Calculated properties

compound & space group & case & method & remark & formation enthalpy [eV] \\
\hline
Pt$_{2}$Sc$_{3}$Mg & Pmc2$_{1}$ & neutral Pt antisite on the Mg site (Pt$_{\mathrm{Mg}}$), 24-atom cell, μ$_{i}$ = μ$_{i}$(pure element) & MS-PBEl & doubtful: it includes the strain energy of another functional's geometry & -0.38 \\